Computed values

Compound; Symmetry; Theory; Remark; Lowest ω_opt(Γ) (< 0 if imaginary) [1/cm]
Fe1 Ir2 Pd1 Ti2 Zn2; P-4m2, #115; DFT (r2SCAN); -; 101.2
Au5 Ni1; C2/m, #12; EAM (force field); doubtful: it relaxed to a cell whose proportions differ from the given one's by over 8%; 53.40